{"formula": "Pt13Sn3", "sg": "Im-3m", "xc": "GGA-PBE", "formation energy [eV/atom]": -0.2}